First-principles data

RPBE//r²SCAN+rVV10 gives the etch step *W + *OH + HF(g) → *W-F + H2O(g) (HF turning OH into H2O; once the site has reacted with 1 HF) on W(110), with half a layer of O in threefold hollows (2×1) (1.13 nm² supercell) (remark: not checked against measurements) an adsorption energy of the reactant in the initial state, negative when bound of -0.26 eV, a ΔE_rxn (separated reactants → separated products) of 0.08 eV, an E_rxn at the best site found, isolated reactants to isolated products of 0.09 eV and a reaction energy from the separated reactants to the adsorbed products, before desorption of -0.20 eV. rev-vdW-DF2//r²SCAN+rVV10 gives AlEt3 adsorbed on bare α-Al2O3(0001) (adsorbed without dissociation, 0.73/nm²) (remark: not checked against measurements; counts from the monomer, though the vapour can be largely dimers; at best metastable, as a reacted form is lower in r2SCAN+rVV10) an adsorption energy (negative if bound) of -2.56 eV. PBE0-D3(BJ)//ωB97X-D3(BJ) predicts that the gas-phase dissociative electron attachment e⁻ + Mo(cod)(CO) → Mo(cod)⁻ + CO (cod: 1,5-cyclooctadiene) (remark: not checked against measurements; a ground state's spin is unsure) has a thermochemical threshold at 0 K of 1.11 eV. optB88-vdW//rev-vdW-DF2 gives the reaction Ru(C6H6)(chd)* → Ru(cyclo[CCHCHCHCHCH])(chd)* + H* on Ru(0001) precovered with 3.8 CO per nm² (1.59 nm² cell, chd: 1,3-cyclohexadiene) (remark: the same calculation in rev-vdW-DF2 missed its lab check on clean surfaces' barriers; any barrier to entering the layer is left out) a transition-state energy referenced to the vapour-phase reactant of -1.08 eV. GGA-PBEsol predicts that a freestanding (110) thin film (t = 1.4 nm) of CoAl [Pm-3m] (7 monolayers, 300 K, transport along [001], projected onto atomic spheres) has a layer-resolved ballistic conductance fraction (layer 1 from the top, mixed Al–Co plane) of 24.6 %, a layer-resolved ballistic conductance fraction (layer 2 from the top, mixed Al–Co plane) of 12.6 %, a layer-resolved ballistic conductance fraction (layer 3 from the top, mixed Al–Co plane) of 9.0 % and a layer-resolved ballistic conductance fraction (layer 4 from the top, mixed Al–Co plane) of 7.6 %. r²SCAN gives Cl at the Mo/TaN coincidence phase boundary, (110) plane of Mo against the Ta-terminated (0001) plane of WC-type TaN (area per solute 1.05 nm², supercell with 15:14 surface cells, rotation angle 0.4°, in-plane strains in TaN of 1.4% and -0.7%) (remark: this method missed its lab check; an idealized interface, with no sites tried inside the TaN; the host has moments that may be an artifact) a Rice-Wang ΔW_sep per solute, solute retained on the cleaved TaN surface (< 0 embrittling) of -6.43 eV and a shift in the work of separation per unit interface area due to segregation, for cleavage leaving the solute on TaN of -0.98 J m-2. ωB97X-D3(BJ) predicts that gaseous NbF3Cl2 (name: dichlorotrifluoroniobium) has an energy of zero-point vibrations of 0.263 eV, a lowest harmonic frequency of 75 cm^-1 and a harmonic wavenumber of the highest-frequency mode of 735 cm^-1. r²SCAN gives a freestanding nanowire (growth direction [110], diameter 0.43 nm) of NbAs [I4_1md] (4 atoms per unit cell, composition Nb2As2) (remark: magnetic here, unlike the bulk, perhaps spuriously) a maximum atomic magnetic moment of 1.24 μB, a lowest site magnetic moment (largest moment taken as positive) of -0.82 μB and a Σμ_i over all atoms in the 4-atom cell of 0.40 μB.